DFT results

## YIn2GaBr6 (R3)
r²SCAN+rVV10 results
nearest neighbours (Y–Br): 2.78 Å
nearest neighbours (Ga–Br): 3.01 Å
nearest neighbours (In–Br): 3.28 Å

## Ni2In2Ga (Immm)
r2SCAN meta-GGA results
interband ε2 (0.5 eV): 20
interband ε2 (0.75 eV): 13
interband ε2 (1 eV): 14
interband ε2 (1.25 eV): 18
interband ε2 (1.5 eV): 18
interband ε2 (2 eV): 14

## Mg$_{2}$Ag$_{6}$In (P4$_{2}$/mnm, #136)
r2SCAN meta-GGA results
field gradient Vzz (Mg): 0.25 ×10²¹ V/m²
field gradient's asymmetry (Mg): 0.01
quadrupole coupling size (Mg): 1.22 MHz
highest NQR line (Mg): 0.366 MHz
field gradient Vzz (In): 2.05 ×10²¹ V/m²
field gradient's asymmetry (In): 0.71

## ScZr3Rh4 (Pmmm)
r2SCAN meta-GGA results
absorption of a small sphere in water (400 to 700 nm): 18 μm²/μm³
absorption of a small sphere in water (700 to 1350 nm): 6.6 μm²/μm³